DFT results

SrAg4Ge2 [Cmmm], (100) surface, 11.0 Å film
functional: HSE06 hybrid DFT
calculated energy band gap: 0.00 eV

CaMgN12 [F222]
functional: PET-OMAD-S (machine-learned potential)
highest Γ-point phonon frequency of the simulation cell: 2214 cm-1

antiperovskite copper palladium nitride, C at the N position, substitution level 1/8
functional: sX-LDA
N(E) within ~0.4 eV of EF: 0.080 states/eV per atom

PdAg₅ [Cmmm]
functional: vdW-DF2
remark: doubtful: it includes the strain energy of another functional's geometry
enthalpy of formation: 0.06 eV/atom

Mg5Y [R32], (10-10) surface, 4.8 Å film
functional: r2SCAN meta-GGA
N(E) within ~0.2 eV of EF: 0.792 states/eV per atom

Fe₆AlGe [P6̄m2], Mn at the Fe position (site 1 of 2), substitution level 1/18
functional: r2SCAN meta-GGA
N(E) within ~0.4 eV of EF: 0.580 states/eV per atom
spin polarization ratio near the Fermi energy: -37.54 %
net magnetic moment of the simulation cell (spin only): 46.27 μB
largest atomic spin magnetic moment: 3.257 μB

Sr₃Mg₃CdLa [I4mm]
functional: r2SCAN meta-GGA
D_calc: 3.534 g/cm3
average distance from each atom to its closest neighbor: 3.508 Å
length of lattice vector a: 5.796 Å
c lattice constant: 32.84 Å
mean Mg–neighbor distance (8 nearest neighbors): 3.562 Å
mean Cd–neighbor distance (8 nearest neighbors): 3.528 Å

W₄Rh₅Zn [P4/mmm]
functional: r2SCAN+SOC
remark: doubtful: it includes the strain energy of another functional's geometry
enthalpy of formation: -0.22 eV/atom

eta-manganese(II) nitride, (101) face, 8.2 Å slab
functional: r2SCAN meta-GGA
remark: not the ground state
average distance from each atom to its closest neighbor: 1.958 Å
film thickness measured between the outermost atomic centers: 7.375 Å
minimum atomic pair distance r_min: 1.903 Å

In₂Ga₂AsSb₃ [Amm2]
functional: DFT-LDA
calculated E_LUMO − E_HOMO: 0.000 eV

Ba₂CdAsBi [Cmc2₁], (100) face, 9.4 Å slab
functional: r2SCAN meta-GGA
γ_surf: 0.64 J m-2

Sr₂RuCo₃Ge₄ [C222], Fe at the Co position (site 2 of 3), substitution level 1/9
functional: r2SCAN meta-GGA
N(E) within ~0.4 eV of EF: 0.541 states/eV per atom

Ga₃BAs₄ [P1], Te at the B position, substitution level 1/4
functional: r2SCAN meta-GGA
length of lattice vector a: 3.994 Å
b lattice parameter: 6.704 Å
c lattice constant: 6.763 Å
doped-site bond distance d_avg, averaged over the 4 nearest neighbours: 2.772 Å
lattice volume change on a per-atom basis: 4.833 %

Zr₂Ni₄GaSb [P3̄m1], (101̄0) face, 3.6 Å slab
functional: HSE06 hybrid DFT
N(E) within ~0.2 eV of EF: 0.568 states/eV per atom

Mo2Ir5Pt [Amm2], neutral Mo vacancy (site 1 of 2), 32-atom cell
functional: r2SCAN+SOC
N(E) within ~0.4 eV of EF: 0.644 states/eV per atom

TiVFeCo [F4̄3m], (110) face, 8.2 Å slab
functional: r2SCAN meta-GGA
remark: doubtful
average distance from each atom to its closest neighbor: 2.449 Å
film thickness measured between the outermost atomic centers: 6.468 Å
minimum atomic pair distance r_min: 2.353 Å

AuTe₂Br [P1]
functional: BEEF-vdW
average volume per atom: 32.4 Å³/atom

Al₂Cu [P2₁/m], (010) face, 9.7 Å slab
functional: EAM (force field)
γ_surf: 1.27 J m-2

SnSi₃C [R3m]
functional: PET-OMat-S (machine-learned potential)
elastic tensor component C44: 38.26 GPa
Poisson's ratio νH in the Hill approximation: 0.284
Vickers hardness (empirical model): 6.356 GPa
longitudinal wave velocity of the polycrystalline aggregate: 6.053 km/s
isotropic aggregate VS: 3.323 km/s
elastic-constant Debye temperature TD: 415.3 K

Ti₃VIn₂ [Amm2]
functional: AM05
magnetic moment: 0.05 μ_B/atom

NbCoCuIn [F4̄3m], (110) face, 6.5 Å slab
functional: r2SCAN+rVV10
work function Φ: 4.59 eV

Tl2HgSe2 [Pbam], (010) surface, 11.4 Å film
functional: rev-vdW-DF2
ionization potential: 5.09 eV

V₅Se₄ [I4/m], Y at the vanadium position (12-fold site), substitution level 1/15
functional: HSE06 hybrid DFT
substitution energy E_sub: 1.88 eV

V6SiC3 [P21/m]
functional: HSE06 hybrid DFT
N(E) within ~0.4 eV of EF: 0.404 states/eV per atom